Computed values

| Crystal | Symmetry | Theory | Remark | Magnetic moment [Bohr magnetons per atom] |
|---|---|---|---|---|
| rhombohedral K3TbF6 | R3 | DFT (r2SCAN) | 4f moments left out | 0.00 |
| ordered K$_{2.5}$Na$_{2.5}$TlO$_4$ | Pmc2$_1$ | DFT (r2SCAN) | - | 0.00 |
| Mg$_6$HgCd$_2$ | P-62m | DFT (r2SCAN) | - | 0.00 |
| PaPt$_4$Ge$_{12}$ | Im-3 | DFT (r2SCAN) | - | 0.00 |
| MgIn$_2$Te$_3$I$_2$ | P3m1 | r²SCAN+rVV10 | - | 0.00 |
| zirconium dialuminide | Fd-3m | DFT-PBE | - | 0.00 |
| Zn$_2$AlSbSe$_2$ | Pmn2$_1$ | r²SCAN+rVV10 | - | 0.00 |
| Cs$_2$KInCl$_6$ | Fm-3m | rev-vdW-DF2 | - | 0.00 |
| zirconium nitride iodide | P4$_2$/nmc | r²SCAN+rVV10 | - | 0.00 |
| tetragonal Cs2AuN3 | P4/mbm | r²SCAN+rVV10 | - | 0.00 |
| RbTaWO6 | Imma | r²SCAN+rVV10 | - | 0.00 |
| lithium borohydride | I-4 | rev-vdW-DF2 | - | 0.00 |